DFT results

WMoTe4 (space group P-6m2), (0001) surface; r2SCAN+rVV10; E_surf: 0.2 J m-2
sodium tin sulfide Na2SnS3 (space group C2/m, #12), (131) surface; r2SCAN+rVV10; E_surf: 0.4 J m-2
platinum aluminum oxide Pt7Al3O6 (space group P-3m1, #164), (01-12) surface; r²SCAN; E_surf: 1.6 J m-2
Cs4Dy3BiS8 (space group R-3m), (0001) surface; r²SCAN; E_surf: 0.4 J m-2
lithium silver bismuth oxide LiAgBi2O4 (space group Iba2, #45), (121) surface; r2SCAN+rVV10; E_surf: 0.8 J m-2
ordered In0.5Al0.5F2 (space group Cc, #9), (001) surface; r²SCAN; E_surf: 0.1 J m-2
barium aluminum selenide BaAl4Se7 (space group Pc, #7), (010) surface; r²SCAN; E_surf: 0.5 J m-2
spinel magnesium chromite, (311) surface; r2SCAN+U; E_surf: 2.1 J m-2
Ti2LaBaO5N (space group P1, #1), (010) surface; r²SCAN; E_surf: 1.3 J m-2
ErBO3 (erbium orthoborate) (space group P-1, #2), (11-1) surface; r²SCAN; E_surf: 1.2 J m-2
yttrium magnesium aluminum carbide YMg5Al9C10 (space group Cm, #8), (001) surface; r²SCAN; E_surf: 1.4 J m-2
PbAs2Te4 (space group C2/c, #15), (10-1) surface; r2SCAN+rVV10; E_surf: 0.3 J m-2
Al3AuFe3Cs4H18 (space group P2/m, #10), (010) surface, no spin; r2SCAN+rVV10; E_surf: 0.2 J m-2
VCr3Si (space group R3m), (11-20) surface; r²SCAN; E_surf: 2.6 J m-2
Mg2LiSbP (space group Cm, #8), (112) surface; r2SCAN+rVV10; E_surf: 0.6 J m-2
LiNi4Be3 intermetallic (space group Im-3m, #229), (110) surface, no spin; r²SCAN; E_surf: 2.2 J m-2